First-principles data

At the r2SCAN+rVV10 level, AuTaSe (space group P-3) shows a ΔHf of -0.32 eV/atom.